Simulation summary

Calculations on Al solute at the (10-11)[1-210] STGB in hcp Ru (replacing Ru, 2.53 solute atoms per nm²) with r2SCAN + Landauer transport (remark: this method missed its lab check on pure metals' clean boundaries; may not be converged) yield a change in specific resistance relative to the clean grain boundary of 0.281 fΩ m², a Sharvin-corrected specific resistance of 0.565 fΩ m², a R̄ of 47.9 % and a ballistic Landauer conductance per unit area of 0.8466 ×10¹⁵ S/m².
With RPBE + dilute-defect thermodynamics with r2SCAN vibrations, we obtain for interstitial Mo (Mo_{i}) in Al8 Mo3 (space group #12) (interstitial void site, not a split interstitial, lowest-energy configuration found, cell setting with β = 101°) (remark: not checked against measurements) a log10 of the equilibrium defect concentration per lattice site at 400 °C in the stoichiometric crystal of -35.9, a log10 of the equilibrium defect site fraction (per lattice site) at 400 °C, 0.2 at.% Al excess of -43.0 and a log10 of the equilibrium defect site fraction (per lattice site) at 400 °C, 0.2 at.% Mo excess of -29.6.
With rev-vdW-DF2, we obtain for H2O/CoSi2(110) with mixed Co/Si termination a ZPE change on adsorption of 0.08 eV, a Bader net charge Q_ads of 0.03 e, an adsorption-induced work function shift Δφ for a surface area of 1.21 nm² per adsorbate of -0.50 eV and a highest harmonic vibrational frequency of the adsorbate of 3683 cm-1.
With r2SCAN on HSE06 geometries, we obtain for La at the Hf position (La_{Hf}) in Hf1 O4 Zr1 (space group #7) (polar orthorhombic phase, Hf and Zr in alternate (001) planes, charge +1, spin 1, about C1 symmetry, nucleus: O with 1 Hf at 2.01 Å, 1 Zr at 2.15 Å, 1 O at 2.31 Å and 1 La at 2.49 Å, 2.31 Å from the atom with the most spin) (remark: a lower, rearranged state exists; the defect's images may have set the spin's place) a nuclear quadrupole coupling constant of ¹⁷O of -5.28 MHz and an atomic spin population (Voronoi partitioning) of 0.343 electrons.
Calculations on silicon (space group Fd-3m) substitutionally doped with gallium to 9.2×10²⁰ atoms/cm³ (1.85 atomic percent) (non-SOC calculation, ordered array of neutral impurities, host at its undoped r2SCAN lattice constants) with LAK on r2SCAN geometries (remark: the same calculation in HSE06 missed its lab check) yield a theoretical doping-induced band gap change between the host-like band edges of -0.114 eV.
With DFT-PBEsol, we obtain for Sr-site-substituted SrTiO3 in the perovskite structure (4 Ca per 8 f.u.) (one quasi-random cell, (001) film clamped to the lattice of SrMoO3, space group Pm, pseudocubic axes a ≤ b, single domain at 0 K and fixed strain) (remark: the same calculation in r2SCAN+rVV10 missed its lab check; the perovskite cell's tilts and polarity may come from its cation order; for one orientation of the dopants; the cell is polar, so this may be a frozen ferroelectric's response; omits the quantum motion that keeps real SrTiO3 non-polar) a smallest principal static dielectric constant εs,min of 27.8, a middle eigenvalue of ε_static of 58.2 and a static relative permittivity εr (maximum principal value) of 65.8.
With HISS, we obtain for V_O defect in amorphous In-Ga-Zn oxide, In/Ga/Zn = 2/1/1 (remark: a learned potential made the glass; not checked against measurements) a standard deviation over sites of the lowest single-hop vacancy migration barrier, charge +2 of 0.29 eV.
Calculations on the adsorbed product of the step AlCl3 → AlCl2* + Cl* on adsorbate-free Rh(111) (surface coverage 1.01 nm⁻²) with r2SCAN on r2SCAN+rVV10 geometries (remark: the product may have lower forms) yield a work function Φ of the adsorbate/substrate system of 5.58 eV.
Calculations on the gas-phase reaction Te(NiPr2)2 → Te(NiPr2) + NiPr2 with a collision-limit estimate on CCSD(T)//PBE0-D3(BJ) (remark: not checked against measurements) yield a log₁₀ of the upper-bound high-pressure-limit rate coefficient in s⁻¹ at 200 °C of 2.2, a log₁₀ of the upper-bound high-pressure-limit rate coefficient in s⁻¹ at 300 °C of 5.5 and a log₁₀ of the upper-bound high-pressure-limit rate coefficient in s⁻¹ at 400 °C of 7.7.
With r2SCAN-D4/SMD//B3LYP-D4 with no outer waters, we obtain for the aqueous conversion of [CaCl(H2O)6]⁺ (pentagonal bipyramidal, singlet) to [CaCl(H2O)5]⁺ (octahedral, singlet) (water gained or lost referenced to the liquid) (remark: not checked against measurements) a change in standard Gibbs free energy at 25 °C of -1.3 kJ/mol.
Calculations on vacancy-compensated La-doped ZrO2 (monoclinic, P21/c) with 18.8% La on cation sites and 4.69% vacancies on O sites (zero stress, one Zr26La6O61 special quasirandom structure (SQS)) with r2SCAN+rVV10 yield a crystal density of 5.871 g/cm³ and an ω_eff of the polar phonons of 306 cm-1.
Calculations on a vacancy of Mo beside O on S's site in free-standing monolayer 2H-MoS2 with r2SCAN+rVV10+SOC (remark: such values missed their lab check) yield an E(-/2-) - E_VBM of 1.87 eV, an E_CBM - E(-/2-) of -0.14 eV and a CTL (-1/-2) w.r.t. vacuum of -4.26 eV.